Calculated properties

hybrid DFT (HSE06) predicts that Ge2Ta2O9 [R-3c, rhombohedral] has a calculated least direct gap of 5.20 eV and a calculated band gap with spin-orbit coupling of 5.11 eV.

DFT (r2SCAN) gives YZr2N3 [P4/nmm, tetragonal] a bulk modulus of 222 GPa.

hybrid DFT (HSE06) gives barium arsenate (Ba3(AsO4)2) [R-3m, rhombohedral] (remark: without LO-TO splitting) a highest zone-center phonon frequency of 858 cm-1.

hybrid DFT (HSE06) gives MgSi8C8 [R-3m, rhombohedral] a calculated least direct gap of 4.47 eV, a density of 3.19 g/cm³ and an energy above competing phases of 36 meV/atom.

DFT (r2SCAN) gives a WC-type vanadium nitride(11-20) slab [P-6m2, hexagonal] a work function of 4.18 eV. In the lab, VN (Fm-3m) shows a work function of 2.75 eV (thermionic emission).

r2SCAN+rVV10 gives K2MoO4 [C2/m] a density of 3.21 g/cm³, an energy above competing phases of -126 meV/atom and a cohesive energy of 5.05 eV/atom. In experiments on it, the density is 3.105 g/cm³ (monoclinic, X-ray powder diffraction).

DFT (r2SCAN) predicts that HfTiTaNbCN3 [Pmmm, orthorhombic] has a net magnetic moment of 0.00 μB/atom.

DFT (r2SCAN) gives a ZnBeSiO4(11-20) slab [R-3, rhombohedral] a surface energy of 1.01 J/m2.

HSE06 with spin-orbit coupling predicts that lead polonide (PbPo) [P63/mmc, hexagonal] has a band gap by HSE06 with spin-orbit coupling of 0.00 eV, an inversion energy by HSE06 (negative if inverted) of -2.22 eV and a topological band gap by HSE06 of 0.00 eV.

DFT (r2SCAN) gives GeC3F [P-3m1] a formation energy of -0.57 eV/atom.

r2SCAN+rVV10 gives a CuPd2O3(011) slab [Cccm, orthorhombic] a surface energy of 1.70 J/m2.

HSE06, on the structure from r2SCAN, of the electrons alone, at long wavelengths predicts that Na6Cu3Ti2SnO12 [C2/m, monoclinic] has a refractive index of 1.965 and a birefringence of 0.402.